DFT results

crystal; space group; system; functional; remark; energy of formation [eV/atom]
Cs4IrS4; C2/m; -; MACE-MPA-0 (machine-learned potential); not the ground state; -0.78
Hf₄TiW; Amm2; -; PET-OMat-S (machine-learned potential); -; 0.11
CdSnMg2Te4; I-4; -; PET-MAD-S 1.6 (machine-learned potential); -; -0.66
Pt3AgGa2; P4/mmm; -; DFT-r2SCAN; -; -0.46
Ti₄RuRh; P4/mmm; -; DFT-r2SCAN; -; -0.62
MgCoSn₂O₆; R3; -; r2SCAN+rVV10; doubtful: it includes the strain energy of another functional's geometry; -1.98
RhIn₂; I4/mcm; -; DFT-PBEsol; -; -0.35
Sn₅HgSe₆; C2/m; -; DFT-r2SCAN; -; -0.36
Nb₃Si₄C₇; R3m; -; SOGGA; doubtful: it includes the strain energy of another functional's geometry; 0.06
TiPtSi; Pnma; -; PET-OMat-S (machine-learned potential); -; -1.00
SiGe₈C₇; P3m1; -; DFT-HSE06; doubtful: it includes the strain energy of another functional's geometry; 0.62
Y₄PSe₂Te; P2/m; -; DFT-PBEsol; -; -1.73
Zr₂CoNi; Amm2; -; DFT-r2SCAN; -; -0.36
Zn₆SSe₂Te₃; Aem2; -; MS1; doubtful: it includes the strain energy of another functional's geometry; -0.54
ordered Zn₀.₅Hg₀.₅AsP; C2; C2 order with 83% unlike pairs; PET-MAD-S 1.6 (machine-learned potential); -; -0.02
ordered Cd₀.₄Hg₀.₂Zn₀.₄Te; R3m; R3m order with 30% unlike pairs; DFT-r2SCAN; -; -0.47